DFT results

| Crystal | System | Method | Monoclinic angle [degrees] | Volume per cation site [Å³] |
|---|---|---|---|---|
| m-HfO<sub>2</sub> (space group P21/c) with substitutional Sc at 3.12% of cation sites and F at 1.56% of anion sites | stress-free, one quasi-random Hf31ScO63F cell | r²SCAN+rVV10 | 99.3 | 34.26 |
| monoclinic P21/c ZrO<sub>2</sub> with 12.5% cation-site Lu doping and 3.12% of O sites vacant for charge compensation | stress-free, one quasi-random Zr28Lu4O62 cell | r²SCAN+rVV10 | 99.0 | 35.41 |